{"compound": "clean (0001) facet of Ru", "system": "isopropoxodimethylaluminium adsorbed on a full inhibitor layer of acetic acid (bound by AcOH → C2H3O2* + ½ H2; 7.6 per nm²), 1.57 nm² surface unit cell", "method": "optB88-vdW//r²SCAN+rVV10", "remark": "not checked against measurements; the inhibitors move aside, over an unknown barrier", "molecular adsorption energy (negative if bound) [eV]": -1.04}
{"compound": "clean (110) facet of Mo", "system": "tricarbonyl(trimethylenemethane)ruthenium adsorbed on a full inhibitor layer of trimethoxy(propyl)silane (bound by Si(nPr)(OMe)3 → SiC5H13O2* + CH2O* + ½ H2; 2.0 per nm²), less one molecule per cell,, 1.54 nm² surface unit cell", "method": "optB88-vdW//r²SCAN+rVV10", "remark": "not checked against measurements; the adsorbed molecule has taken so much charge that it has all but reacted", "molecular adsorption energy (negative if bound) [eV]": -4.69}
{"compound": "α-cristobalite SiO2(101) surface with 4.9 Si-H groups per nm²", "system": "(dimethylamino)trimethylsilane adsorbed, 1.63 nm² surface unit cell", "method": "rev-vdW-DF2//r²SCAN+rVV10", "remark": "not checked against measurements", "molecular adsorption energy (negative if bound) [eV]": -0.38}
{"compound": "β-Si3N4(0001) slab carrying 6.0 OH and 6.0 NH surface groups per nm²", "system": "(dimethylamino)trimethylsilane adsorbed, 1.50 nm² surface unit cell", "method": "rev-vdW-DF2//r²SCAN+rVV10", "remark": "not checked against measurements; the slab has a lower form", "molecular adsorption energy (negative if bound) [eV]": -0.92}